First-principles data

Formula, Space group, System, Theory, Remark, Result
beta-Si3N4, -, "silicon-site mercury, charge -1, spin 1/2, about Cs symmetry, nucleus: Si with 4 N at 1.66 to 1.75 Å, 4.17 Å from the atom with the most spin, mean of 2 alike", HSE06, -, local spin population from Voronoi analysis 0.003 electrons; d contribution to the site's PAW-sphere spin magnetisation 0.002 electrons
C-type Y2O3, -, "yttrium vacancy next to yttrium-site germanium, charge -1, spin 1/2, on the Y site with 6 O at a mean 2.28 Å and the Y site with 6 O at a mean 2.28 Å, about C1 symmetry, nucleus: Y with 6 O at 2.20 to 2.49 Å, 2.21 Å from the atom with the most spin", HSE06, this charge is never the stable one, local spin population from Voronoi analysis -0.011 electrons; s-orbital spin population in the atom's PAW sphere -0.002 electrons; integrated p spin density inside the atomic PAW sphere -0.007 electrons; d contribution to the site's PAW-sphere spin magnetisation -0.013 electrons; f-orbital spin population in the atom's PAW sphere 0.001 electrons
HfZrO4, Pc, "Ta on Hf's site, polar orthorhombic phase, Hf and Zr in alternate (001) planes, charge -1, spin 1, about C1 symmetry, nucleus: Hf with 7 O at 2.05 to 2.22 Å, 3.48 Å from the atom with the most spin", r²SCAN on HSE06 geometries, -, local spin population from Voronoi analysis 0.012 electrons
4H-SiC, -, "antisite silicon on the carbon sublattice next to silicon-site magnesium, 4H polytype, charge +3, spin 1/2, on the quasi-cubic site of C and the quasi-cubic site of Si, about Cs symmetry, nucleus: Si with 4 C at 1.86 to 1.89 Å, 2.86 Å from the atom with the most spin, mean of 3 alike", PBEsol on HSE06 geometries, -, local spin population from Voronoi analysis 0.017 electrons
ZrSiO4, I41/amd, "vacancy of O next to a vacancy of O, charge -3, spin 1/2, about C1 symmetry, nucleus: Si with 4 O at 1.59 to 1.64 Å, 3.21 Å from the atom with the most spin", r²SCAN on HSE06 geometries, -, local spin population from Voronoi analysis 0.006 electrons
monoclinic ZrO2, -, "hydrogen interstitial next to zirconium-site yttrium, charge +1, spin 1/2, about C1 symmetry, nucleus: Y with 7 O at 2.16 to 2.47 Å, part of the defect, 2.47 Å from the atom with the most spin", DD-PBE0 on HSE06 geometries, "a lower, rearranged state exists", local spin population from Voronoi analysis 0.006 electrons
polar orthorhombic HfO2, "Pca2_1, #29", "oxygen vacancy next to hafnium-site silicon, charge +1, spin 1/2, on the O site with 4 Hf at a mean 2.18 Å, about C1 symmetry, nucleus: Hf with 7 O at 2.06 to 2.24 Å, 3.77 Å from the atom with the most spin", r²SCAN on HSE06 geometries, the electron may be partly the host's own, local spin population from Voronoi analysis 0.005 electrons
α-Al2O3, "R-3c, #167", "aluminum-site lanthanum next to aluminum-site gallium, charge -1, spin 1/2, about C1 symmetry, nucleus: La with 10 O at 2.13 to 3.04 Å, part of the defect, 3.31 Å from the atom with the most spin", DD-PBE0 on HSE06 geometries, this charge is never the stable one, local spin population from Voronoi analysis 0.001 electrons
3C-GaP, -, "hydrogen interstitial next to phosphorus-site tellurium, charge +1, spin 1/2, about Cs symmetry, nucleus: Te with 4 Ga at 2.62 to 2.66 Å and 1 H at 2.64 Å, part of the defect, 5.98 Å from the atom with the most spin", r²SCAN on HSE06 geometries, this charge is never the stable one, local spin population from Voronoi analysis 0.005 electrons
A-type La2O3, -, "lanthanum-site zirconium next to lanthanum-site aluminum, charge 0, spin 1/2, about Cs symmetry, nucleus: La with 7 O at 2.37 to 2.78 Å, 6.43 Å from the atom with the most spin, mean of 2 alike", PBEsol on HSE06 geometries, this charge is never the stable one, local spin population from Voronoi analysis 0.003 electrons
alpha-quartz SiO2, "P3_221, #154", "silicon-site phosphorus next to silicon-site hafnium, charge 0, spin 1/2, about C1 symmetry, nucleus: Si with 4 O at 1.60 to 1.63 Å, 3.14 Å from the atom with the most spin", DD-PBE0 on HSE06 geometries, this charge is never the stable one, local spin population from Voronoi analysis 0.008 electrons
wurtzite GaN, P63mc, "Sc on Ga's site next to interstitial N, charge +1, spin 1, about Cs symmetry, nucleus: Sc with 6 N at 2.03 to 2.64 Å, part of the defect, 2.12 Å from the atom with the most spin", HSE06, -, local spin population from Voronoi analysis 0.057 electrons; s-orbital spin population in the atom's PAW sphere 0.004 electrons; integrated p spin density inside the atomic PAW sphere 0.006 electrons; d contribution to the site's PAW-sphere spin magnetisation 0.052 electrons